Computed values

With PBEsol, we obtain for half-Heusler NiYSb ((001) biaxial strain, ε = +1.2%) a density ρ of 7.123 g/cc, an average distance from each atom to its closest neighbor of 2.732 angstrom, a minimum distance from Ni to its nearest neighbors of 2.732 angstrom, a longest Ni–neighbour distance in the first coordination sphere of 2.732 angstrom and an out-of-plane strain normal to (001) of -0.528 %.